Calculated properties

Within r2SCAN on HSE06 geometries, F on O's site next to Si on Hf's site in HfZrO4 [Pc] (polar orthorhombic phase, Hf and Zr in alternate (001) planes, charge 0, spin 1/2, on the O site with 2 Hf and 1 Zr at a mean 2.11 Å, about C1 symmetry, nucleus: O with 1 Si at 1.72 Å, 2 Zr at 2.28 to 2.30 Å and 1 Hf at 2.34 Å, 1.72 Å from the atom with the most spin) (remark: this charge is never the stable one) is found to have a ¹⁷O nuclear quadrupole coupling e²Qq/h of -2.86 MHz and a local spin population from Voronoi analysis of 0.051 electrons. Within r2SCAN+rVV10, a surface Rh atom (bonded to 9 Rh, and to C of the adsorbate; level with the adsorbate-free surface's top heavy atom) beside intact adsorbed RuCp2 on bare Rh(111) (coverage 1.01 per nm²) (remark: partly dissociated, with a bond stretched by over 18%; at best metastable, as a reacted form is lower) is found to have a shortest Rh–Rh bond length of 2.65 Å, a max. Rh-Rh bond distance of 2.73 Å and a substrate–adsorbate bond distance d(Rh–C) of 2.06 Å. Within r2SCAN+rVV10, perovskite SrTiO3 with 1 Sr replaced by Ca and 1 Ti by Hf in a supercell of 8 formula units (one SQS supercell relaxed to zero stress, P1 symmetry, pseudocubic a ≤ b ≤ c) (remark: not checked against measurements; the perovskite cell's tilts and polarity may come from its cation order) is found to have an average cation–anion–cation bond angle between linked octahedra of 166.5 deg and a maximum deviation of the cell angles from 90° of 0.1 deg. An O-on-Se substitution in ordered Mg0.5Zn0.5Se [P-4m2, no. 115] (chemically ordered alloy) was studied in r2SCAN+rVV10, where its net atomic charge of O from Bader analysis, defect charge state 0 equals -1.52 e. Within RPBE, oxygen diffusion along the CSL heterointerface of W(110) and N-terminated TiN(111) (14:13 lattice match, 0.8° rotation, strains of 0.8% and -2.2% in TiN) (remark: the same calculation in r2SCAN missed its lab check; an idealized interface) is found to have an energy penalty for substitutional occupancy by O relative to its most stable state there of 0.00 eV and an interstitial O energy relative to the most stable O site there of 0.28 eV. O-vacancy defect near the interface of an amorphous La2O3 film on amorphous HfO2 (a-HfO2 side of interface 1, d = 0.5 Å) was studied in r²SCAN (remark: one site in one model; the glass itself may hold the carrier; the same calculation in HSE06 missed its lab check), where its ε(+1/0) − E_VBM, a-La2O3 equals 3.00 eV and its ε(0/-1) − E_VBM, a-La2O3 equals 3.50 eV. An O interstitial defect in Cu2Al3 [P-3m1, no. 164] (displacing one Cu atom from its lattice site) was studied in LAK + defect scattering theory (remark: not checked against measurements; less reliable, as a host atom has left its site; another form has nearly the same energy), where its average residual resistivity per at.% over crystal directions, dilute limit equals 27.1 μΩ cm per at.%. Within r2SCAN on HSE06 geometries, a defect pair of a N-on-O substitution and an Y-on-Ti substitution in anatase (titania) (charge -1, spin 1/2, about C2v symmetry, nucleus: O with 3 Ti at 1.92 to 1.99 Å, 2.7 Å from the atom with the most spin, mean of 4 alike) (remark: this charge is never the stable one; in a test radical the isotropic part was over 25% off the all-electron value) is found to have a ¹⁷O Fermi contact term of -14.9 MHz and a ¹⁷O anisotropic hfi parameter (A∥ − a)/2 of -7.19 MHz. An S atom (bonded to 4 Mo of the surface) of adsorbed atomic S on clean (110) surface of molybdenum (surface coverage 0.89 nm⁻²) was studied in r2SCAN ΔSCF on r2SCAN+rVV10 geometries (remark: not checked against measurements), where its shift in S 2p3/2 core ionisation energy (binding energy plus adsorbate-free surface work function) relative to sulfur attached to 2 H in H2S gas equals -3.96 eV, its sulfur 2p3/2 chemical shift (initial-state part, relative to sulfur bonded to 2 H in H2S vapour, after adding the work function of the surface without adsorbates) equals 0.50 eV and its final-state (FS) term of the S 2p3/2 CLS (ref. S bound to 2 H in H2S gas, adsorbate-free surface WF added) equals -4.46 eV. Within r2SCAN+rVV10, the band of the O-H stretch of OH bonded to two Al (one mode per cell) at the reacting site after the step O-H* + Ru(EtCp)2 → O-Ru(EtCp)* + EtCpH on hydroxylated (0001) surface of α-Al2O3 at a bridging OH coverage of 15.3 nm⁻² (1.4 nm² surface cell) (remark: the product may have lower forms) is found to have an avg. bond length (stretching bonds) of 0.961 Å and a bond-projected interatomic force constant in Cartesian coordinates of 49.3 eV/Å². Mg at the coincidence boundary between Ru (0001) and hexagonal wurtzite AlN (000-1) terminated by N (one solute atom per 0.76 nm², with AlN strained 0.5% and 0.5% to fit a 4:3 surface-cell match at 30° rotation) was studied in RPBE (remark: the same calculation in r2SCAN missed its lab check; an idealized interface, with no sites tried inside the AlN), where its change in ideal work of separation per segregant atom, Rice-Wang thermodynamic model, segregant on the Ru fracture surface (negative if embrittling) equals 0.05 eV. interstitial H in a non-crystalline In-Ga-Zn mixed oxide (In:Ga:Zn = 5:1:6 by moles of metal) (site-averaged) was studied in DD-PBE0 + transition-state theory with r2SCAN prefactors (remark: a learned potential made the glass; not checked against measurements; leaves out hops that are too fast for the theory, which lowers the mean), where its log10 proton-transfer rate constant (s⁻¹) at 400 °C, O–H···O → O···H–O, lowest-barrier hop, q = +1 equals 8.8.